crystal  space group  theory  result
LaMnAl4  Cmcm  DFT-r2SCAN  nearest neighbours (Mn–Al) 2.48 Å; nearest neighbours (Al–Al) 2.59 Å; nearest neighbours (La–Al) 3.16 Å
Ba8PdZn2  C2/m  r2SCAN+rVV10  nearest neighbours (Zn–Zn) 2.85 Å; nearest neighbours (Ba–Pd) 3.06 Å; nearest neighbours (Ba–Zn) 3.34 Å
HfTaNb2  P4/mmm  DFT-r2SCAN  nearest neighbours (Ta–Nb) 2.83 Å; nearest neighbours (Hf–Nb) 3.00 Å
RbSb2  C2/m  r2SCAN+rVV10  nearest neighbours (Sb–Sb) 2.83 Å; nearest neighbours (Rb–Sb) 3.78 Å
Mg4Pt5Sb4  R3m  DFT-r2SCAN  nearest neighbours (Mg–Pt) 2.66 Å; nearest neighbours (Pt–Sb) 2.68 Å
RbYScBr6  P-31c  r2SCAN+rVV10  nearest neighbours (Sc–Br) 2.75 Å; nearest neighbours (Y–Br) 2.80 Å; nearest neighbours (Rb–Br) 3.36 Å
Cs2BaNp2O7  I4/mmm  r2SCAN+U  nearest neighbours (Np–O) 1.96 Å; nearest neighbours (Ba–O) 2.94 Å; nearest neighbours (Cs–O) 3.14 Å
Na2UHfSe4  P2/m  DFT-r2SCAN  nearest neighbours (Hf–Se) 2.74 Å; nearest neighbours (U–Se) 2.90 Å; nearest neighbours (Na–Se) 2.91 Å
ZrFe2SiP  I4mm  DFT-r2SCAN  nearest neighbours (Fe–P) 2.17 Å; nearest neighbours (Fe–Si) 2.23 Å; nearest neighbours (Zr–Si) 2.91 Å
CsAgBaCl4  P2_1/m  r2SCAN+rVV10  nearest neighbours (Ag–Cl) 2.47 Å; nearest neighbours (Ba–Cl) 3.08 Å; nearest neighbours (Cs–Cl) 3.38 Å
Y6Ag5Ga  Cmmm  DFT-r2SCAN  nearest neighbours (Y–Ga) 3.12 Å; nearest neighbours (Y–Ag) 3.13 Å
MnB2O4  C2/c  r2SCAN+U  nearest neighbours (B–O) 1.44 Å; nearest neighbours (Mn–O) 2.14 Å
V6SiSb  Pm-3  DFT-r2SCAN  nearest neighbours (V–V) 2.27 Å; nearest neighbours (V–Si) 2.65 Å; nearest neighbours (V–Sb) 2.71 Å
CsNaHgS2  Cmme  r2SCAN+rVV10  nearest neighbours (Hg–S) 2.33 Å; nearest neighbours (Na–S) 2.77 Å; nearest neighbours (Cs–S) 3.69 Å
RhGaAl4  I41/amd  DFT-r2SCAN  nearest neighbours (Rh–Al) 2.51 Å; nearest neighbours (Ga–Al) 2.63 Å
Rb3CeDy2S6  C2/m  r2SCAN+rVV10  nearest neighbours (Dy–S) 2.77 Å; nearest neighbours (Ce–S) 2.86 Å; nearest neighbours (Rb–S) 3.27 Å
FeAu3  P4/mmm  DFT-r2SCAN  nearest neighbours (Fe–Au) 2.73 Å; nearest neighbours (Au–Au) 2.85 Å
K3NaOs2O9  P63/mmc  DFT-r2SCAN  nearest neighbours (Os–O) 1.78 Å; nearest neighbours (Na–O) 2.29 Å; nearest neighbours (K–O) 2.90 Å
Ti2TaPt9  P4/mmm  DFT-r2SCAN  nearest neighbours (Ti–Pt) 2.75 Å; nearest neighbours (Pt–Pt) 2.78 Å; nearest neighbours (Ta–Pt) 2.79 Å
AlTi4Se4S4  F-43m  DFT-r2SCAN  nearest neighbours (Ti–S) 2.37 Å; nearest neighbours (Al–Se) 2.39 Å
TbAl2Ge2  P-3m1  DFT-r2SCAN  nearest neighbours (Al–Ge) 2.53 Å; nearest neighbours (Tb–Ge) 3.00 Å
NbPt3Al2  P4/mmm  DFT-r2SCAN  nearest neighbours (Pt–Al) 2.63 Å; nearest neighbours (Nb–Nb) 2.83 Å
PbRuCl6  C2/m  r2SCAN+rVV10  nearest neighbours (Ru–Cl) 2.29 Å; nearest neighbours (Pb–Cl) 2.91 Å
Pb2OI2  C2/m  r2SCAN+rVV10  nearest neighbours (Pb–O) 2.15 Å; nearest neighbours (Pb–I) 3.25 Å